Formula	Space group	Case	Theory	Remark	Substitutional energy [eV]
Sn2STe	No. 166	selenium on the sulfur site, substituted fraction x = 1/7	PET-OMAD-S (machine-learned potential)	-	0.00
SbSBr	Pnma	Te substituting for Br, 1 in 8	DFT-LDA	doubtful: it includes the strain energy of another functional's geometry	2.17
Si2GeSn	No. 156	carbon on the germanium site (next to 1 Si and 3 Sn), substituted fraction x = 1/8	DFT-LDA	-	1.54
Li2Cu2SeTe	P4mm	Br substituting for Te, 1 in 4	WC	doubtful: it includes the strain energy of another functional's geometry	0.22
AlInN2	No. 156	tin on the aluminum site, substituted fraction x = 1/9	DFT-LDA	-	3.52
Ti2Si3C5	No. 8	nitrogen on the carbon site (site 1 of 5), substituted fraction x = 1/15	MACE-MPA-0 (machine-learned potential)	-	-2.69
Cs2S3	Cc	P substituting for S (4-fold site), 1 in 18	PBE+D3	doubtful: it includes the strain energy of another functional's geometry	0.18
In4TeSe2S	P3m1	Pb substituting for In (site 1 of 4), 1 in 16	PBE+D3(BJ)	-	1.13
Sn4Cu8Ag3Au	No. 8	lithium on the silver site (next to 1 Ag, 7 Cu and 4 Sn), substituted fraction x = 1/6	DFT (PBE)	-	-0.81
zinc-blende AlAs	F-43m	Te substituting for As, 1 in 16	revPBE	doubtful: it includes the strain energy of another functional's geometry	1.31
HfTa2NbN4	P-6m2	W substituting for Hf, 1 in 4	DFT (PBE)	doubtful: it includes the strain energy of another functional's geometry	3.03
GaInCdSe4	No. 82	lead on the gallium site, substituted fraction x = 1/5	DFT-LDA	doubtful: it includes the strain energy of another functional's geometry	1.61
TiSiC2	No. 156	scandium on the titanium site (site 2 of 3), substituted fraction x = 1/9	DFT (PBE)	-	1.25
double perovskite IrCaBa2O6	-	antimony on the iridium site, substituted fraction x = 1/4	PET-OMat-S (machine-learned potential)	not the ground state	-2.41
PtSSe	P-3m1	Bi substituting for Pt, 1 in 8	PET-OMat-S (machine-learned potential)	doubtful: it includes the strain energy of another functional's geometry	1.41
AlGa3O6	No. 8	sulfur on the oxygen site (site 2 of 6), substituted fraction x = 1/18	MACE-MPA-0 (machine-learned potential)	-	4.23